Compound, Space group, Case, Method, Remark, ²⁹Si Fermi contact term [MHz], ²⁹Si dipolar hyperfine coupling T (A∥ = a_iso + 2T) [MHz]
diamond cubic Si, Fd-3m, "Pt on Si's site next to S on Si's site, charge -1, spin 1/2, about Cs symmetry, nucleus: Si with 1 S at 2.20 Å and 3 Si at 2.32 to 2.39 Å, 3.73 Å from the atom with the most spin, mean of 2 alike", PBEsol on HSE06 geometries, this charge is never the stable one; the isotropic part lacks core polarization, -20.4, -0.81
β-Si3N4, P63/m, "Hf on Si's site next to Hf on Si's site, charge -1, spin 1/2, about C1 symmetry, nucleus: Si with 4 N at 1.66 to 1.74 Å, 3.06 Å from the atom with the most spin", PBEsol on HSE06 geometries, the isotropic part lacks core polarization, -49.4, -2.31
4H-SiC, -, "pair made of substitutional vanadium on the Si site and substitutional Al on the Si site, 4H polytype, charge -1, spin 1/2, on the hexagonal site of Si and the quasi-cubic site of Si, about Cs symmetry, nucleus: Si with 4 C at 1.84 to 1.90 Å, 3.11 Å from the atom with the most spin, mean of 2 alike", PBEsol on HSE06 geometries, the isotropic part lacks core polarization, -34.8, -1.64
HfSiO4, I41/amd, "pair made of a Hf vacancy defect and a Si-on-Hf antisite defect, charge -1, spin 1/2, about C1 symmetry, nucleus: Si with 4 O at 1.61 to 1.70 Å, 1.7 Å from the atom with the most spin", DD-PBE0 on HSE06 geometries, the isotropic part lacks core polarization, 32.8, -1.03
zinc-blende SiGe, F-43m, "pair made of substitutional Ga on the Si site and substitutional Ga on the Si site, an ordered alloy, charge -1, spin 1/2, about C2v symmetry, nucleus: Si with 4 Ge at 2.40 Å, 9.92 Å from the atom with the most spin, mean of 2 alike", PBEsol on HSE06 geometries, the cell is far too small for this state; the isotropic part lacks core polarization, -1.18, -1.63
Si2N2O, Cmc21, "vanadium (V, which isn't a vacancy) on Si's site, charge 0, spin 1/2, about C1 symmetry, nucleus: Si with 1 O at 1.62 Å and 3 N at 1.72 Å, 3.03 Å from the atom with the most spin, mean of 2 alike", r2SCAN on HSE06 geometries, the isotropic part lacks core polarization, -33.7, -2.05
α-quartz SiO2, P3221, "pair made of a Si vacancy defect and substitutional S on the O site, charge -1, spin 1/2, about C1 symmetry, nucleus: Si with 4 O at 1.58 to 1.65 Å, 3.23 Å from the atom with the most spin", r2SCAN on HSE06 geometries, this charge is never the stable one; the isotropic part lacks core polarization, 0.57, -2.87